Calculated properties

GaCBr, sheet, two layers, parallel, Br over Ga | PBE+D3(BJ) (remark: doubtful) | near-Fermi-level density of states (DOS, window half-width ≈ 0.2 eV) 0.136 states/eV per atom
cobalt dioxide, isolated sheet, bilayer, parallel stacking, O over O | r2SCAN+D3(BJ) | near-Fermi-level density of states (DOS, window half-width ≈ 0.2 eV) 0.650 states/eV per atom | spin polarisation in the vicinity of the Fermi level -99.53 % | max. atomic spin moment ms 0.721 μ_B | binding energy per unit area between the two layers 0.230 J/m²
NbNBr, isolated sheet, bilayer, parallel stacking, Br over N | LDA | near-Fermi-level density of states (DOS, window half-width ≈ 0.2 eV) 1.224 states/eV per atom
titanium diselenide, isolated sheet, double layer, interlayer rotation 180°, Se–Se eclipsed across the interface | LDA | near-Fermi-level density of states (DOS, window half-width ≈ 0.2 eV) 0.287 states/eV per atom | binding energy per unit area between the two layers 0.147 J/m²